Calculated properties

ordered Sr0.25Ca0.75Se (space group Pm-3m) / LDA / computed band gap: 1.96 eV
ordered MoSe1.5Te0.5, freestanding sheet / r2SCAN / electron affinity: 3.95 eV
TaVS5 (space group Pmm2), freestanding sheet, 2 ML / PBE / computed band gap: 0.00 eV
MgZnO2 (space group Cm), neutral Mg vacancy (site 2 of 3), 36-atom cell, from the pure elements / MACE-MPA-0 (machine-learned potential) / defect formation energy: 6.50 eV